As measured, AlSb (cubic, F-43m) has an electronic permittivity of 10.24. DFT-LDA predicts that wurtzite aluminum antimonide (P63mc, No. 186) (remark: doubtful) has a relative permittivity ε_r (electronic contribution, averaged over directions) of 11.54.

GGA-PBE gives IrCoCu2Al4 (Cmm2) (+2.25% uniaxial strain along [010]) (remark: doubtful) a D(E) averaged from about 0.2 eV below to about 0.2 eV above E_F of 0.091 states/eV per atom.

SevenNet-0 (machine-learned potential) gives KLiNb2O6 (R32) (remark: without LO-TO splitting) a maximum zone-center phonon frequency (no LO-TO splitting) of 861 cm^-1.

GGA-PBE predicts that MgLi2 (Fd-3m) (-1% biaxial strain in the (001) plane) has a D(E) averaged from about 0.2 eV below to about 0.2 eV above E_F of 0.524 states/eV per atom.

SCAN gives 4H-silver (P63/mmc, No. 194) (started as P63/mmc) a D(E) averaged from about 0.2 eV below to about 0.2 eV above E_F of 0.260 states/eV per atom and an average band velocity magnitude at E_F of 14.26 10⁵ m/s.

MACE-MPA-0 (machine-learned potential) predicts that ZrTiV4Si12 (P2, No. 3) (+1.5% shear strain between [100] and [010]) has an E_strain of 1.118 meV/atom and a shearing stress (τ) of 1.770 GPa.

r²SCAN predicts that CoNiIn2 (P4/mmm, No. 123) (+2% biaxial strain in the (100) plane) (remark: doubtful) has a V/N of 16 Å3/atom.

GGA-PBEsol gives In5Cl9 (R-3c, No. 167) (-2.4% biaxial strain in the (0001) plane) (remark: doubtful) a reciprocal of the direction-averaged inverse hole effective mass of 2.752 m0.